First-principles data

We ran r2SCAN meta-GGA on Hf4Ti2In3N3 (C2/c) and found that its average Hf Bader charge is 1.50 e, its average Ti Bader charge is 1.36 e, its average In Bader charge is -0.90 e and its average N Bader charge is -2.00 e.
We ran r2SCAN meta-GGA on Zr<sub>3</sub>Cu (#63) and found that its average Zr Bader charge is 0.54 e and its average Cu Bader charge is -1.62 e.
We ran r2SCAN meta-GGA on BaOsGa3 (Pm-3m) and found that its average Ba Bader charge is 1.12 e, its average Os Bader charge is -1.28 e and its average Ga Bader charge is 0.06 e.
We ran r2SCAN meta-GGA on Ti3B4 (Immm) and found that its average Ti Bader charge is 1.39 e and its average B Bader charge is -1.04 e.
When La<sub>4</sub>CoCu (#11) is calculated with r2SCAN meta-GGA, the average La Bader charge is 0.77 e, the average Co Bader charge is -1.66 e and the average Cu Bader charge is -1.43 e.
We ran r2SCAN meta-GGA on RbHS<sub>2</sub>O<sub>7</sub> (#14) and found that its average Rb Bader charge is 0.93 e, its average H Bader charge is 0.68 e, its average S Bader charge is 3.96 e and its average O Bader charge is -1.36 e.
We ran r2SCAN meta-GGA on KFe<sub>2</sub>S<sub>3</sub> (#63) and found that its average K Bader charge is 0.87 e, its average Fe Bader charge is 0.99 e and its average S Bader charge is -0.95 e.
We ran r2SCAN meta-GGA on Nb<sub>32</sub>N<sub>3</sub> (#10) and found that its average Nb Bader charge is 0.17 e and its average N Bader charge is -1.77 e.
We ran r2SCAN meta-GGA on Li<sub>2</sub>MgPd<sub>2</sub>In<sub>2</sub> (#166) and found that its average Li Bader charge is 0.85 e, its average Mg Bader charge is 1.58 e, its average Pd Bader charge is -1.37 e and its average In Bader charge is -0.28 e.
When CaAu<sub>9</sub>Bi<sub>2</sub> (#166) is calculated with r2SCAN meta-GGA, the average Ca Bader charge is 1.54 e, the average Au Bader charge is -0.28 e and the average Bi Bader charge is 0.49 e.
We ran r2SCAN meta-GGA on Ca3PdGe3 (Cmcm) and found that its average Ca Bader charge is 1.36 e, its average Pd Bader charge is -0.81 e and its average Ge Bader charge is -1.09 e.
We ran r2SCAN meta-GGA on Nb<sub>4</sub>AuSiC<sub>2</sub> (#187) and found that its average Nb Bader charge is 1.44 e, its average Au Bader charge is -1.09 e, its average Si Bader charge is -0.91 e and its average C Bader charge is -1.87 e.
We ran r2SCAN meta-GGA on RhPtIn<sub>4</sub> (#123) and found that its average Rh Bader charge is -1.04 e, its average Pt Bader charge is -1.31 e and its average In Bader charge is 0.59 e.
When RaAcAgTe<sub>3</sub> (#63) is calculated with r²SCAN+rVV10, the average Ag Bader charge is 0.01 e, the average Ra Bader charge is 1.47 e, the average Ac Bader charge is 1.90 e and the average Te Bader charge is -1.13 e.
We ran r2SCAN meta-GGA on SrMgAg<sub>2</sub>Ge (#44) and found that its average Sr Bader charge is 1.41 e, its average Mg Bader charge is 1.47 e, its average Ag Bader charge is -0.80 e and its average Ge Bader charge is -1.28 e.
We ran r2SCAN meta-GGA on Ta<sub>5</sub>W<sub>4</sub> (#139) and found that its average Ta Bader charge is 0.48 e and its average W Bader charge is -0.60 e.
We ran r²SCAN+U on Sr2BiNiO6 (P21/c) and found that its average Sr Bader charge is 1.63 e, its average Bi Bader charge is 2.54 e, its average Ni Bader charge is 1.50 e and its average O Bader charge is -1.21 e.
We ran r2SCAN meta-GGA on Ba<sub>4</sub>In<sub>2</sub>N (#141) and found that its average Ba Bader charge is 1.13 e, its average In Bader charge is -1.33 e and its average N Bader charge is -1.85 e.
When TiNi<sub>3</sub>Zn<sub>2</sub> (#164) is calculated with r2SCAN meta-GGA, the average Ti Bader charge is 1.42 e, the average Ni Bader charge is -0.55 e and the average Zn Bader charge is 0.11 e.
We ran r2SCAN meta-GGA on NbCoZn2 (F-43m) and found that its average Nb Bader charge is 0.91 e, its average Co Bader charge is -0.67 e and its average Zn Bader charge is -0.12 e.
When C<sub>20</sub>H<sub>20</sub>MnN<sub>6</sub>O<sub>10</sub> (#2) is calculated with r²SCAN+rVV10, the average Mn Bader charge is 1.58 e, the average C Bader charge is 0.38 e, the average O Bader charge is -0.97 e, the average N Bader charge is -0.78 e and the average H Bader charge is 0.26 e.
When BaYCo2O5 (P1) is calculated with r²SCAN+U, the average Ba Bader charge is 1.57 e, the average Y Bader charge is 2.25 e, the average Co Bader charge is 1.42 e and the average O Bader charge is -1.33 e.
When Mn<sub>4</sub>Ge<sub>2</sub>CN (#164) is calculated with r2SCAN meta-GGA, the average Mn Bader charge is 1.02 e, the average Ge Bader charge is -0.53 e, the average C Bader charge is -1.44 e and the average N Bader charge is -1.59 e.
We ran r²SCAN+rVV10 on inverse perovskite Ba<sub>3</sub>PbO (#221) and found that its average Ba Bader charge is 1.20 e, its average Pb Bader charge is -2.11 e and its average O Bader charge is -1.49 e.
We ran r²SCAN+rVV10 on Hf<sub>3</sub>Te<sub>4</sub> (#176) and found that its average Hf Bader charge is 1.49 e and its average Te Bader charge is -1.12 e.
We ran r2SCAN meta-GGA on La<sub>2</sub>Pd<sub>3</sub>Sn<sub>2</sub> (#12) and found that its average La Bader charge is 1.46 e, its average Pd Bader charge is -0.82 e and its average Sn Bader charge is -0.23 e.
When TiRh<sub>3</sub>Ge<sub>2</sub> (#194) is calculated with r2SCAN meta-GGA, the average Ti Bader charge is 1.55 e, the average Rh Bader charge is -0.70 e and the average Ge Bader charge is 0.27 e.
When Ti<sub>3</sub>W (#63) is calculated with r2SCAN meta-GGA, the average Ti Bader charge is 0.74 e and the average W Bader charge is -2.22 e.
When Sc<sub>3</sub>SeI<sub>4</sub>Br<sub>3</sub> (#156) is calculated with r²SCAN+rVV10, the average Sc Bader charge is 1.83 e, the average Se Bader charge is -1.08 e, the average I Bader charge is -0.61 e and the average Br Bader charge is -0.66 e.
We ran r²SCAN+rVV10 on Cd2GeBr6 (P-31m) and found that its average Cd Bader charge is 1.08 e, its average Ge Bader charge is 1.00 e and its average Br Bader charge is -0.53 e.
When RbTl<sub>4</sub>Br<sub>5</sub> (#71) is calculated with r²SCAN+rVV10, the average Rb Bader charge is 0.83 e, the average Tl Bader charge is 0.67 e and the average Br Bader charge is -0.70 e.
When Pd6AuSn (P4/mmm) is calculated with r2SCAN meta-GGA, the average Pd Bader charge is -0.12 e, the average Au Bader charge is -0.19 e and the average Sn Bader charge is 0.91 e.